Q: What does DD-r²SCAN give for an As-for-Hf substitution (AsHf) in monoclinic HfO$_{2}$ (#14) (overall spin moment 1 μB when the defect charge is 0, 0 μB when it is -1) (remark: one charge is never the lowest (negative U))?
A: The (0/1−) level relative to the valence band maximum is 2.30 eV and the (0/1−) level's depth below the conduction band minimum is 4.28 eV.